Calculated properties

r2SCAN+D3(BJ) run on YRh2Sn [P63/mmc] finished: theoretical Eg = 0.00 eV
HSE run on tetragonal InCo8 [I4/mmm], (001) surface, 5.3 Å thin film finished: theoretical Eg = 0.00 eV
GGA-PBEsol run on cubic Zr6Sc2SO [Fm-3m] finished: formation energy from the elements = -0.93 eV atom⁻¹
AM05 run on orthorhombic Ni2PtCo3Fe2 [Cmmm] finished: magnetic moment per atom = 1.52 μ_B/atom
HSE run on trigonal HgLiKF6 [P312], (11-20) surface, 5.4 Å thin film finished: valence band maximum below the vacuum level = 8.83 eV
r²SCAN run on trigonal NbZrCAs [P-3m1] finished: length of lattice vector a = 3.395 Å, c = 12.28 Å
r²SCAN run on rhombohedral PuSrO4 [R-3m], (11-20) surface, 5.8 Å thin film (remark: doubtful: it includes the strain energy of another functional's geometry) finished: surface energy per unit area = 0.68 J m-2
HSE run on trigonal NbTaVC3 [P3m1] finished: DOS near EF (about ±0.4 eV) = 0.328 states/eV per atom
r²SCAN run on HfPdSb [Pnma], (010) surface, 8.7 Å film finished: E_vac − EF = 4.16 eV
r2SCAN+rVV10 run on Sc2In2GaN5 [Immm] (remark: doubtful) finished: orientationally averaged effective hole mass (harmonic average) = 0.494 m_0
HSE06+D3 run on trigonal In2Ca2S5 [P-3m1] finished: length of lattice vector a = 4.015 Å, c = 16.26 Å, ρ = 3.438 g/cm^3, ⟨dNN⟩ = 2.544 Å, mean spacing of neighbouring layers = 16.26 Å
HISS run on tetragonal VTa4Ge3 [I4/mcm], (101) surface, 11.1 Å thin film finished: DOS near EF (about ±0.2 eV) = 0.306 states/eV per atom